DFT results

According to r²SCAN, a sheet of WMoTe4 has an EA of 3.8 eV.
At the GGA-PBEsol level, a two-dimensional (2D) nanosheet of WS2 (ε_biax = +2% in plane) shows an EA of 4.0 eV.
According to PBE+D3, a two-dimensional (2D) nanosheet of Sb2STe2 (ε_biax = +2.25% in plane) (remark: doubtful: the k-points may have missed a band edge, or a crossing of bands) has an EA of 5.6 eV.
According to r²SCAN+SOC, a two-dimensional (2D) nanosheet of WSSe (ε_biax = -2% in plane) (remark: doubtful) has an EA of 3.4 eV.
According to HSE06@PBE, a two-dimensional (2D) nanosheet of Sn2S3Se (remark: doubtful) has an EA of 4.9 eV.
At the GGA-PBE level, a two-dimensional (2D) nanosheet of BiVBr6 (uniaxial strain of +2% parallel to the shortest primitive vector) shows an EA of 5.7 eV.
According to HSE06@PBE, a two-dimensional (2D) nanosheet of Sb2S3 (ε_biax = +2.25% in plane) has an EA of 4.1 eV.
According to GGA-PBEsol, a two-dimensional (2D) nanosheet of In2Ga2SSe3 (ε_biax = -0.75% in plane) (remark: doubtful) has an EA of 4.2 eV.
At the HSE level, a sheet of W2Te3S (+1.5% biaxial strain in its plane) (remark: doubtful) shows an EA of 3.8 eV.
According to HSE06@PBE, a sheet of GeBi2Te4 (+3% biaxial strain in its plane) (remark: doubtful) has an EA of 4.6 eV.
At the WC level, a two-dimensional (2D) nanosheet of CdBrI (remark: doubtful) shows an EA of 3.7 eV.
At the r²SCAN+rVV10 level, a sheet of Sn2SSe3 (remark: doubtful) shows an EA of 5.2 eV.
At the HSE level, a sheet of Sc2SeTe2 shows an EA of 4.8 eV.
According to GGA-PBEsol, a sheet of WMoS4 has an EA of 4.0 eV.
According to r²SCAN, a two-dimensional (2D) nanosheet of PbSe (+0.5% in-plane uniaxial strain perpendicular to the shortest lattice vector) has an EA of 3.0 eV.
At the DFT-LDA level, a two-dimensional (2D) nanosheet of Mo3SSe3Te2 (ε_biax = -0.5% in plane) (remark: doubtful) shows an EA of 3.9 eV.